We ran vdW-DF-cx on GaAlNAs (R3m, #160) (remark: doubtful) and found that its mean carrier speed at the Fermi energy is 8.535 10⁵ m/s.
When ordered Ge₀.₃Si₀.₇ (R3m, #160) is calculated with Tersoff (force field), the bulk modulus B is 91 GPa.